Calculated properties

At the DFT-PBEsol level, double perovskite ScBa₂SbO₆ shows an εs of 23.0. Measurements on ScBa2SbO6 (tetragonal) find a static permittivity of 24.3 (at 1 MHz). At the SOGGA level, lithium niobite (NbLiO₂) (-1% equibiaxial strain in (101̄0)) shows an εs of 13.7.